First-principles data

Q: What does r2SCAN+U shifted to the HSE06 gap give for ZnFeTi(PO4)3 in #161?
A: The static index of refraction (electronic only) is 1.81, the electronic contribution to the dielectric constant is 3.27, the 589 nm refractive index is 1.85, the optical birefringence (λ → ∞) is 0.012, the birefringence at 589 nm is 0.008 and the Abbe number is 25.

Q: What does r2SCAN+rVV10 shifted to the HSE06 gap give for Cs5I4Cl in Immm?
A: The static index of refraction (electronic only) is 1.68, the electronic contribution to the dielectric constant is 2.83, the 589 nm refractive index is 1.72, the optical birefringence (λ → ∞) is 0.005, the birefringence at 589 nm is 0.005 and the Abbe number is 29.

Task: estimate the r2SCAN shifted to the HSE06 gap result for Mg2NbPt3Sb3 in #9.
Answer: static index of refraction (electronic only) 4.40, electronic contribution to the dielectric constant 19.3, 589 nm refractive index 4.53, optical birefringence (λ → ∞) 0.095, birefringence at 589 nm 0.346 and E_onset (direct absorption, α = 1/μm) 0.85 eV

Q: What does r2SCAN+U shifted to the HSE06 gap give for Rb3Cd2NiF9 in #164?
A: The static index of refraction (electronic only) is 1.52, the electronic contribution to the dielectric constant is 2.32, the 589 nm refractive index is 1.53, the optical birefringence (λ → ∞) is 0.001, the birefringence at 589 nm is 0.001 and the Abbe number is 72.

Q: What does r2SCAN shifted to the HSE06 gap give for CsIO3 in Pmn21?
A: The static index of refraction (electronic only) is 1.85, the electronic contribution to the dielectric constant is 3.42, the 589 nm refractive index is 1.89, the optical birefringence (λ → ∞) is 0.110, the birefringence at 589 nm is 0.124 and the Abbe number is 27.

Task: estimate the r2SCAN+rVV10 shifted to the HSE06 gap result for C6HF3N4 in #19.
Answer: static index of refraction (electronic only) 1.70, electronic contribution to the dielectric constant 2.90, 589 nm refractive index 1.75, optical birefringence (λ → ∞) 0.102, birefringence at 589 nm 0.109 and Abbe number 21

Task: estimate the r2SCAN shifted to the HSE06 gap + SOC result for Sr2CuO2I in #166.
Answer: static index of refraction (electronic only) 1.90, electronic contribution to the dielectric constant 3.61, 589 nm refractive index 1.95, optical birefringence (λ → ∞) 0.029, birefringence at 589 nm 0.042 and Abbe number 23

Task: estimate the r2SCAN shifted to the HSE06 gap result for Cs2Cd(SeO3)2 in #166.
Answer: static index of refraction (electronic only) 1.80, electronic contribution to the dielectric constant 3.23, 589 nm refractive index 1.83, optical birefringence (λ → ∞) 0.116, birefringence at 589 nm 0.126 and Abbe number 40

Task: estimate the r2SCAN+U shifted to the HSE06 gap result for Cr2Ti4O11 in #2.
Answer: static index of refraction (electronic only) 2.36, electronic contribution to the dielectric constant 5.59, 589 nm refractive index 2.48, optical birefringence (λ → ∞) 0.139, birefringence at 589 nm 0.152 and Abbe number 15

Task: estimate the r2SCAN+rVV10 shifted to the HSE06 gap result for C4H7InO5 in #63.
Answer: static index of refraction (electronic only) 1.57, electronic contribution to the dielectric constant 2.46, 589 nm refractive index 1.58, optical birefringence (λ → ∞) 0.111, birefringence at 589 nm 0.117 and Abbe number 58

Q: What does r2SCAN+U shifted to the HSE06 gap give for Cs3CoF5 in #140?
A: The static index of refraction (electronic only) is 1.52, the electronic contribution to the dielectric constant is 2.32, the 589 nm refractive index is 1.53, the optical birefringence (λ → ∞) is 0.002, the birefringence at 589 nm is 0.002 and the Abbe number is 71.

Task: estimate the r2SCAN shifted to the HSE06 gap result for aluminum orthoniobate in #60.
Answer: static index of refraction (electronic only) 2.18, electronic contribution to the dielectric constant 4.77, 589 nm refractive index 2.25, optical birefringence (λ → ∞) 0.110, birefringence at 589 nm 0.137 and Abbe number 24

Task: estimate the r2SCAN+U shifted to the HSE06 gap result for Li2CaUF8 in #82.
Answer: static index of refraction (electronic only) 1.51, electronic contribution to the dielectric constant 2.28, 589 nm refractive index 1.52, optical birefringence (λ → ∞) 0.026, birefringence at 589 nm 0.028 and Abbe number 76

Q: What does r2SCAN shifted to the HSE06 gap give for Na4SrCl6 in #63?
A: The static index of refraction (electronic only) is 1.63, the electronic contribution to the dielectric constant is 2.64, the 589 nm refractive index is 1.65, the optical birefringence (λ → ∞) is 0.014, the birefringence at 589 nm is 0.015 and the Abbe number is 48.

Q: What does r2SCAN shifted to the HSE06 gap give for Rb4KCu3F12 in I4/mmm?
A: The static index of refraction (electronic only) is 1.90, the electronic contribution to the dielectric constant is 3.61, the 589 nm refractive index is 3.27, the optical birefringence (λ → ∞) is 0.365, the birefringence at 589 nm is 2.109 and the E_onset (direct absorption, α = 1/μm) is 1.95 eV.

Task: estimate the r2SCAN+rVV10 shifted to the HSE06 gap result for C11H12Cl2N2OS2 in P-1.
Answer: static index of refraction (electronic only) 1.81, electronic contribution to the dielectric constant 3.28, 589 nm refractive index 1.86, optical birefringence (λ → ∞) 0.240, birefringence at 589 nm 0.274 and Abbe number 22

Task: estimate the r2SCAN shifted to the HSE06 gap result for Pm2UO6 in Immm.
Answer: static index of refraction (electronic only) 2.27, electronic contribution to the dielectric constant 5.16, 589 nm refractive index 2.37, optical birefringence (λ → ∞) 0.040, birefringence at 589 nm 0.042 and Abbe number 16

Task: estimate the r2SCAN shifted to the HSE06 gap result for AgSc(SeO4)2 in R-3.
Answer: static index of refraction (electronic only) 1.82, electronic contribution to the dielectric constant 3.33, 589 nm refractive index 1.85, optical birefringence (λ → ∞) 0.014, birefringence at 589 nm 0.014 and Abbe number 44

Task: estimate the r2SCAN+U shifted to the HSE06 gap result for MgCoGe2O6 in #14.
Answer: static index of refraction (electronic only) 1.82, electronic contribution to the dielectric constant 3.30, 589 nm refractive index 1.85, optical birefringence (λ → ∞) 0.025, birefringence at 589 nm 0.026 and Abbe number 37

Task: estimate the r2SCAN+U shifted to the HSE06 gap result for Rb3CeV2O8 in #164.
Answer: static index of refraction (electronic only) 1.79, electronic contribution to the dielectric constant 3.20, 589 nm refractive index 1.82, optical birefringence (λ → ∞) 0.052, birefringence at 589 nm 0.054 and E_onset (direct absorption, α = 1/μm) 5.66 eV

Task: estimate the r2SCAN+rVV10 shifted to the HSE06 gap result for C16H18O2 in #43.
Answer: static index of refraction (electronic only) 1.75, electronic contribution to the dielectric constant 3.06, 589 nm refractive index 1.80, optical birefringence (λ → ∞) 0.236, birefringence at 589 nm 0.275 and Abbe number 20

Q: What does r2SCAN+U+rVV10 shifted to the HSE06 gap give for RbNiI3 in P63/mmc?
A: The static index of refraction (electronic only) is 2.09, the electronic contribution to the dielectric constant is 4.35, the 589 nm refractive index is 2.22, the optical birefringence (λ → ∞) is 0.018, the birefringence at 589 nm is 0.023 and the E_onset (direct absorption, α = 1/μm) is 2.80 eV.

Task: estimate the r2SCAN+rVV10 shifted to the HSE06 gap result for C18H16O3 in #2.
Answer: static index of refraction (electronic only) 1.77, electronic contribution to the dielectric constant 3.14, 589 nm refractive index 1.82, optical birefringence (λ → ∞) 0.286, birefringence at 589 nm 0.326 and Abbe number 22

Q: What does r2SCAN shifted to the HSE06 gap give for CaSbF5 in #57?
A: The static index of refraction (electronic only) is 1.64, the electronic contribution to the dielectric constant is 2.69, the 589 nm refractive index is 1.66, the optical birefringence (λ → ∞) is 0.050, the birefringence at 589 nm is 0.052 and the Abbe number is 45.

Task: estimate the r2SCAN+rVV10 shifted to the HSE06 gap result for Cs2NaTlBr6 in #225.
Answer: static index of refraction (electronic only) 1.90, electronic contribution to the dielectric constant 3.62, 589 nm refractive index 2.05, E_onset (direct absorption, α = 1/μm) 2.29 eV, calculated offset of the absorption onset above the band gap 0.35 eV and E_onset (direct absorption, α = 10/μm) 3.13 eV

Q: What does r2SCAN shifted to the HSE06 gap give for Tm6ReO12 in R-3?
A: The static index of refraction (electronic only) is 2.07, the electronic contribution to the dielectric constant is 4.30, the 589 nm refractive index is 2.07, the optical birefringence (λ → ∞) is 0.047, the birefringence at 589 nm is 0.003 and the E_onset (direct absorption, α = 1/μm) is 1.79 eV.

Task: estimate the r2SCAN+rVV10 shifted to the HSE06 gap result for C15H14N2OSe in #2.
Answer: static index of refraction (electronic only) 1.94, electronic contribution to the dielectric constant 3.76, 589 nm refractive index 2.10, optical birefringence (λ → ∞) 0.512, birefringence at 589 nm 0.749 and E_onset (direct absorption, α = 1/μm) 2.64 eV

Task: estimate the r2SCAN+rVV10 shifted to the HSE06 gap result for Ag2CuCl2F in #36.
Answer: static index of refraction (electronic only) 2.20, electronic contribution to the dielectric constant 4.84, 589 nm refractive index 2.41, optical birefringence (λ → ∞) 0.103, birefringence at 589 nm 0.245 and E_onset (direct absorption, α = 1/μm) 2.44 eV

Task: estimate the r2SCAN+rVV10 shifted to the HSE06 gap result for C16H12N2O2 in #14.
Answer: static index of refraction (electronic only) 2.01, electronic contribution to the dielectric constant 4.04, 589 nm refractive index 2.20, optical birefringence (λ → ∞) 0.650, birefringence at 589 nm 0.876 and Abbe number 4.6

Q: What does r2SCAN shifted to the HSE06 gap give for RbCuCdO2 in #13?
A: The static index of refraction (electronic only) is 1.98, the electronic contribution to the dielectric constant is 3.92, the 589 nm refractive index is 2.07, the optical birefringence (λ → ∞) is 0.184, the birefringence at 589 nm is 0.226 and the Abbe number is 15.

Task: estimate the r2SCAN shifted to the HSE06 gap result for Ba2Hf3O8 in #12.
Answer: static index of refraction (electronic only) 1.89, electronic contribution to the dielectric constant 3.56, 589 nm refractive index 1.91, optical birefringence (λ → ∞) 0.056, birefringence at 589 nm 0.060 and Abbe number 45

Q: What does r2SCAN+rVV10 shifted to the HSE06 gap give for Pb2Se5 in #1?
A: The static index of refraction (electronic only) is 3.64, the electronic contribution to the dielectric constant is 13.3, the 589 nm refractive index is 4.38, the optical birefringence (λ → ∞) is 0.775, the birefringence at 589 nm is 1.251 and the E_onset (direct absorption, α = 1/μm) is 0.97 eV.